Computed values

Formula	System	Theory	Calculated band gap of the thin slab before the reaction step (surface states included) [eV]	Highest occupied level of the slab relative to the vacuum level before the reaction [eV]	Energy of the slab's lowest unoccupied state relative to the vacuum level before reaction [eV]	Calculated thin-slab Eg including surface states after reaction and desorption of any gaseous byproduct [eV]	Position of the slab's highest filled level on the vacuum scale following the reaction and release of any volatile product [eV]	Vacuum-referenced LUMO level of the slab after the step and desorption of any gaseous product [eV]
α-cristobalite SiO2(101) with 4.9 single silanols per nm²	reaction O-AlCl(OH)* + H2O → O-Al(OH)2* + HCl (co-reactant's ligand exchange; following O-H* + AlCl3 → O-AlCl2* + HCl and then O-AlCl2* + H2O → O-AlCl(OH)* + HCl; the grafted Al is bonded to one O and one OH of the surface), 1.63 nm² cell	HSE06-D3(BJ)//r2SCAN+rVV10	7.26	-8.76	-1.50	7.25	-8.50	-1.25